First-principles data

## substrate-free Hf₀.₅Zr₀.₅O₂ film with a thickness of 12 cation layers, cut parallel to the (011) plane of the polar Pca21 crystal, polar c axis, layer-by-layer Hf/Zr ordering, OH⁻ and H⁺ adsorbed on the positive and negative faces respectively, each at 1 per 37 Å²
LDA on r2SCAN+rVV10 geometries results
remark: not checked against measurements
surface energy (mean of both faces, relative to the crystal and free H2O at 0 K): 1.25 J/m2
energy relative to the bulk monoclinic (P21/c) phase and free H2O at 0 K: 287.1 meV per cation
energy of the crystal that it was cut from relative to the bulk monoclinic (P21/c) phase: 43.3 meV per cation

## isolated HfO₂(110) slab of 5 cation layers cleaved from the bulk polar orthorhombic Pmn21 phase, planes indexed in a 3.4 × 5.1 × 3.8 Å lattice, strained by +3% along both in-plane axes, bare surfaces
r2SCAN+rVV10 results
remark: not checked against measurements
surface energy (mean of both faces, relative to the equally strained crystal): 1.76 J/m2
energy relative to the bulk monoclinic (P21/c) phase without strain: 719.1 meV per cation
energy of the equally strained crystal that it was cut from relative to the bulk monoclinic (P21/c) phase without strain: 176.5 meV per cation
magnitude of the difference between its faces' vacuum levels: 0.01 eV

## unsupported 6-cation-layer ZrO₂ (100) slab cleaved from the monoclinic P21/c phase, 2 O replaced by NH on each surface per 28 Å² cell
r2SCAN+rVV10 results
remark: not checked against measurements
surface energy (mean of both faces, relative to the crystal and free NH3 and H2O at 0 K): 2.98 J/m2
energy relative to the bulk monoclinic (P21/c) phase and free NH3 and H2O at 0 K: 857.5 meV per cation
energy change from the bare film (per O replaced by NH, taking up NH3 and giving off H2O, negative if favorable): 0.886 eV